Simulation summary

crystal	case	functional	remark	result
gas-phase reaction Zn(C₂H₅)(NH₂) + NH₃ → Zn(NH₂)₂ + C₂H₆	-	ωB97X-D3(BJ)	-	Zn-C distance (reacting bond in the first reactant) 1.94 Å; Zn-C Mayer bond order (reacting bond in the first reactant) 1.01; Hirshfeld charge on the Zn in the first reactant 0.50 e; H-N distance (reacting bond in the second reactant) 1.01 Å; H-N Mayer bond order (reacting bond in the second reactant) 1.00
amorphous In-Ga-Zn-O (In:Ga:Zn = 2:3:1)	O atom (bonded to 1 In, 1 Ga and 1 Zn; 3.19 Å from the defect) at an O vacancy with one H 3.0 Å away (charge -1; as H on metal; the missing O was bonded to 2 Ga and 1 Zn; the metals nearest to the vacant site are Zn at 1.8 Å, In at 2.0 Å, In at 2.5 Å, Ga at 3.3 Å and Ga at 3.5 Å)	DFT (r2SCAN)	not checked against measurements; a learned potential made the glass; metals trap two of the electrons, and in HSE06 such forms are almost never as stable as charge +1; includes a lasting rearrangement of the glass; without the cell's charged background, about 0.2 eV higher per unit of positive charge; with the core hole its sign may differ	initial-state O 1s binding-energy shift (relative to its element's mean in the defect-free film) -0.27 eV; initial-state O 1s binding-energy shift (relative to the same atom without the defect) -0.29 eV